Simulation summary

compound & symmetry & case & method & remark & result & measured \\
\hline
layer of Pd$_3$Pt on the (111) face of rhodium (strain −1.7%, temperature 50 °C) & - & - & RPBE adsorption energies and vibrations in a desorption rate by detailed balance & - & desorption temperature 324 K & - \\
Ru: the Ru(0001) surface with 1 B and 2 C added, structure fc66db & - & - & our DFT code (PBEsol) & - & energy from the start -1.63 eV & - \\
rock-salt YP & Fm-3m & - & r2SCAN+rVV10 & - & density 4.38 g/cm³; cohesive energy 5.83 eV/atom; states at Fermi level 0.08 per eV per atom & density = 4.32 g/cm³ (X-ray), cohesive energy = 1051 kJ/mol (heats of formation) \\
crystal of MoS$_2$ with niobium doping of 10^19.5 per cm³, thermally annealed at 425 °C following 1000 °C growth at anion share 0.3 under hydrogen at 10^−3.5 bar & - & - & VASP (PBEsol) & hydrogen from H2 or its compound with the anion, whichever gives it the lower chemical potential; in holes, at the solubility limit & log10 of the doping limit per cm³ 20.58 & - \\
La$_2$Zr$_4$C$_5$ & R-3m & - & r²SCAN & - & volume 17 Å³/atom & - \\
Tl$_2$Cu$_2$SiS$_4$ & Ccce & - & r2SCAN+rVV10 & - & volume 21 Å³/atom & - \\
chalcopyrite MgSiAs$_2$ & - & - & r²SCAN & - & density 3.59 g/cm³ & - \\
SrCaZnF$_6$ & Cmc2$_1$ & - & r²SCAN & - & density 4.14 g/cm³; energy above competing phases 22 meV/atom; cohesive energy 4.85 eV/atom & - \\
threefold vacancy beside Nb and Sr in HfO2 at Δμ(O) = −1 eV & - & - & our DFT code (r2SCAN, Freysoldt) & - & depth of the first electron 1.86 eV; correlation energy U 0.527 eV; binding energy 2.25 eV & - \\
LiBiCr$_2$O$_8$ & C2 & - & r2SCAN+rVV10 & - & volume 13 Å³/atom & - \\
CuPO$_4$ & C2/c & (111)-oriented surface & r2SCAN+rVV10 & - & surface energy 0.9 J/m2 & - \\
EuScSb & I4/mmm & - & r2SCAN+rVV10 & - & density 6.27 g/cm³; energy above competing phases -24 meV/atom; cohesive energy 4.18 eV/atom; states at Fermi level 0.62 per eV per atom & - \\
alpha-NaMnO$_2$ & - & - & r2SCAN+U & - & net magnetic moment 0.0 μB/atom & - \\
Mg2GaTaO6 & R3 & - & r2SCAN+rVV10 & - & volume 10 Å³/atom & - \\
HO–Si–CH2–Si–SH dimers & - & - & PBE & - & strain and crowding energy 0.44 eV per dimer & - \\
BaZr$_2$TeSe$_3$ & I4/mmm & (001)-oriented surface & r2SCAN+rVV10 & - & work function 4.0 eV & - \\
+0.5% strained H-Si(O)(O)-O-Si-CH$_3$ dimer & - & - & r2SCAN ΔSCF with a full core hole & - & O 1s shift -0.34 eV; Si 2p shift of the right atom 1.23 eV & - \\
IrPS & Pca2$_1$ & - & TASK & - & calculated excess of the least direct gap over the band gap in TASK 0.75 eV & - \\
boron-doped silicon with a dopant concentration of 10^19.88 cm⁻³, grown at 900 °C under a hydrogen partial pressure of 10^−2.5 bar and subsequently annealed at 400 °C & - & - & our DFT code (r2SCAN) & - & log10 of the holes per cm³ 19.88; supersaturation 0.105 eV & - \\
SrAl$_2$Se$_4$ & Cccm & - & HSE06 & - & calculated least direct gap 4.14 eV & - \\
K4Ru4Zn2As5 & I4/mmm & - & r2SCAN+rVV10 & - & calculated band gap 0.0 eV & - \\
SrThSb & P4/nmm & - & r2SCAN+rVV10 & - & net magnetic moment 0.0 μB/atom & - \\
Na3AlS3 & P21/c & - & HSE06 & - & calculated least direct gap 4.27 eV & - \\
CeOs$_4$P$_3$ & P4/mmm & - & r²SCAN & the magnetic order is undecided & net magnetic moment 0.0 μB/atom & - \\
MgPd$_2$Tl & Fm-3m & - & r2SCAN+rVV10 & - & volume 17 Å³/atom & - \\
Ba$_3$MgS$_3$Cl$_2$ & Pnma & - & r2SCAN+rVV10 & - & formation energy -2.4 eV/atom & - \\
Si: silicon with 1 Sb added and 3 Si removed, in charge state +1, structure 06dae6 & - & - & our DFT code (PBEsol) & - & energy from the start 0.79 eV & - \\
BaCaSi & Pnma & (001)-oriented surface & r2SCAN+rVV10 & - & surface energy 0.7 J/m2 & - \\
LiMgTa$_4$O$_{12}$ & Cmmm & - & r²SCAN & - & volume 12 Å³/atom & - \\
RbIr$_2$Si$_2$ & I4/mmm & - & r²SCAN & - & net magnetic moment 0.0 μB/atom & - \\
SrNiSi & Pnma & (101)-oriented surface, treated as non-magnetic & r²SCAN & - & surface energy 0.8 J/m2 & - \\
KIO$_3$ & R3c & - & r²SCAN & - & hole self-trapping energy 0.23 eV; depth of the self-trapped hole's level 1.67 eV & - \\